Calculated properties

DFT (r2SCAN) predicts that an In atom (bonded to 5 O; to 6 O without the defect; 2.37 Å from the defect) at an O vacancy holding one H (charge +1; as H on metal; the missing O was bonded to 2 In and 2 Zn; nearest metals Zn at 1.9 Å, Zn at 2.2 Å, In at 2.4 Å, In at 2.4 Å and Zn at 3.1 Å) in amorphous In-Zn oxide (In:Zn = 1:3) (remark: such values missed their lab check, which had only other elements; a learned potential made the glass) has a QCC C_Q for In-115 of -308 MHz and a η_Q of 0.88. LAK on r2SCAN geometries predicts that an In atom (bonded to 5 O at 2.06 to 2.30 Å) in amorphous In-Ga-Zn oxide (In:Ga:Zn = 1:2:1) (defect-free, quenched sample 7) (remark: such values missed their lab check, which had only other elements; a learned potential made the glass) has a QCC C_Q for In-115 of 231 MHz. DFT (r2SCAN) predicts that an In atom (bonded to 5 O; 3.44 Å from the defect) at interstitial H (charge -1; as a hydroxyl; nearest metals Ga at 2.3 Å, Ga at 2.5 Å, In at 2.5 Å, In at 3.2 Å and In at 3.2 Å) in amorphous In-Ga-O with In:Ga = 1:1 (remark: such values missed their lab check, which had only other elements; a learned potential made the glass; metals trap two of the electrons, and in HSE06 such forms are almost never as stable as charge +1; includes a lasting rearrangement of the glass) has a QCC C_Q for In-115 of 199 MHz and a η_Q of 0.84. DFT (r2SCAN) predicts that an In atom (bonded to 6 O; to 5 O without the defect; 3.99 Å from the defect) at an O vacancy holding one H (charge -1; as H on metal; the missing O was bonded to 3 In and 1 Ga; nearest metals In at 2.1 Å, In at 2.2 Å, Ga at 2.5 Å, In at 2.7 Å and In at 3.6 Å) in amorphous In-Ga-O with In:Ga = 3:1 (remark: such values missed their lab check, which had only other elements; a learned potential made the glass; it may ionize in a larger cell; metals trap two of the electrons, and in HSE06 such forms are almost never as stable as charge +1) has a QCC C_Q for In-115 of -217 MHz and a η_Q of 0.52. LAK on r2SCAN geometries gives an In atom (bonded to 6 O; to 7 O without the defect; 2.38 Å from the defect) at an O vacancy (charge +2; the missing O was bonded to 2 In and 1 Ga; nearest metals Ga at 1.3 Å, In at 2.4 Å, In at 2.5 Å, Zn at 2.9 Å and In at 3.3 Å) in amorphous In-Ga-Zn oxide (In:Ga:Zn = 10:1:1) (remark: such values missed their lab check, which had only other elements; a learned potential made the glass; includes a lasting rearrangement of the glass) a QCC C_Q for In-115 of 171 MHz. LAK on r2SCAN geometries gives an In atom (bonded to 6 O at 2.05 to 2.27 Å) in amorphous In-Zn-O with In:Zn = 1:2 (defect-free, melt-quenched sample 6) (remark: such values missed their lab check, which had only other elements; a learned potential made the glass) a QCC C_Q for In-115 of 159 MHz. LAK on r2SCAN geometries predicts that an In atom (bonded to 6 O; 3.49 Å from the defect) at an O vacancy holding one H (charge -1; as H on metal; the missing O was bonded to 3 Ga; nearest metals Ga at 1.7 Å, Ga at 2.0 Å, Ga at 2.2 Å, Ga at 3.0 Å and Zn at 3.3 Å) in amorphous InGaZnO4 (cooled at 3 K/ps) (remark: such values missed their lab check, which had only other elements; a learned potential made the glass; metals trap two of the electrons, and in HSE06 such forms are almost never as stable as charge +1) has a QCC C_Q for In-115 of -164 MHz. LAK on r2SCAN geometries gives an In atom (bonded to 5 O; to 6 O without the defect; 2.72 Å from the defect) at an O vacancy holding one H (charge +1; as H on metal; the missing O was bonded to 1 In and 3 Ga; nearest metals Ga at 1.9 Å, Ga at 1.9 Å, Ga at 2.4 Å, In at 2.7 Å and Ga at 3.2 Å) in amorphous In-Ga oxide (In:Ga = 1:2) (remark: such values missed their lab check, which had only other elements; a learned potential made the glass) a QCC C_Q for In-115 of 226 MHz.